Task: estimate the r2SCAN meta-GGA result for Be on In's site next to P on In's site in zinc-blende InP (F-43m) (charge -1, Cs symmetry, local vibrational mode: the 9th highest of 13 found about its light atoms, in a phonon gap) (remark: further local modes may be missing; the cell may be too small).
Answer: share of the mode's kinetic energy (on a P 2.24 Å from the defect's Be, the higher in share of 2 such) 0.32, share of the mode's kinetic energy (on a P 2.24 Å from the defect's Be, the lower in share of 2 such) 0.21, share of the mode's kinetic energy (on the defect's P) 0.07, share of the mode's kinetic energy (on a P 2.32 Å from the defect's P, the higher in share of 2 such) 0.07, share of the mode's kinetic energy (on the defect's Be) 0.06 and share of the mode's kinetic energy (on a P 2.32 Å from the defect's P, the lower in share of 2 such) 0.06